First-principles data

We ran HSE06 on r²SCAN geometries on a Zn atom (with a share of the trapped electrons; neighbours O at 2.02, 2.04 and 2.13 Å; nearest metal In at 2.61 Å; 1.7 Å from the defect) at an O vacancy holding one H (charge -1; as H on metal; the missing O was bonded to 3 In and 1 Zn; nearest metals Zn at 1.7 Å, In at 2.0 Å, In at 2.3 Å, In at 2.3 Å and Zn at 3.0 Å) in InGaZnO4 (amorphous) (remark: such values missed their lab check; a learned potential made the glass; it may ionize in a larger cell; metals trap two of the electrons, and in HSE06 such forms are almost never as stable as charge +1; the sign means little, as η is near 1) and found that its ⁶⁷Zn C_Q is -19.9 MHz and its asymmetry parameter η of the electric field gradient tensor is 0.93.